First-principles data

- TlSnCl3 [R-3]: r²SCAN+rVV10 single-crystal elastic constant C44 2.64 GPa
- Hf$_{2}$NbC$_{3}$ [P$\bar{3}$m1]: r2SCAN (remark: without LO-TO splitting) maximum zone-center phonon frequency (no LO-TO splitting) 651 cm-1
- Co4Ti3Al [Im-3m]: PBEsol formation enthalpy -0.49 eV atom⁻¹
- TaPt2 [I4/mmm]: MACE-MPA-0 (machine-learned potential) single-crystal elastic constant C44 92.85 GPa, Poisson's ratio (Voigt–Reuss–Hill average) 0.373
- silica [I$\bar{4}$2d], under uniaxial strain of +2% in the [110] direction: SCAN+rVV10 strain energy per atom 0.743 meV atom⁻¹, uniaxial normal stress (compression negative) 1.024 GPa
- Au$_{4}$Al$_{3}$ [I4/mmm]: optB88-vdW volume per atom 17.4 Å³ per atom
- Fe$_{3}$PbGe$_{2}$ [P$\bar{6}$m2]: r²SCAN+rVV10 volume per atom 16.6 Å³ per atom
- yttrium fluorosulfide [P6$_{3}$mc]: HSE06 theoretical minimum direct energy gap 4.588 eV
- Cu$_{2}$MnI$_{4}$ [I$\bar{4}$2m]: r2SCAN electron band mass 2.38 m0
- Cd3ZnSe3Te [Cm], at 1.5 GPa: r2SCAN theoretical band gap E$_{g}$ 0.97 eV
- CuAu$_{2}$AsTe$_{4}$ [I$\bar{4}$2m]: HSE06 electronic DOS in a window of about ±0.2 eV centered on the Fermi energy 0.241 states/eV per atom
- Cd4Hg2S4TeSe [P1]: PET-MAD-S 1.6 (machine-learned potential) formation enthalpy -0.57 eV atom⁻¹
- NiTeSe [Pmn2$_{1}$]: PBEsol volume per atom 19.5 Å³ per atom
- Mg$_{2}$TiAl [F222]: PBEsol (remark: doubtful: it relaxed to a cell whose proportions differ from the given one's by over 8%) electronic DOS in a window of about ±0.4 eV centered on the Fermi energy 1.041 states/eV per atom, spin polarisation of the electronic states near the Fermi level 4.98 %, maximum phonon frequency at Γ (simulation cell) 312.7 cm-1, maximum site-projected spin moment 0.181 μB, mixing energy relative to Ti$_{3}$Al and Mg$_{3}$Al in the I4/mmm structure 154.5 meV atom⁻¹
- LaY$_{3}$Sc$_{4}$Sb$_{4}$ [I4mm]: SevenNet-l3i5 (machine-learned potential) formation enthalpy -0.88 eV atom⁻¹
- NaFe$_{2}$BiO$_{6}$ [R3]: r2SCAN magnetization M 0.80 μ_B/atom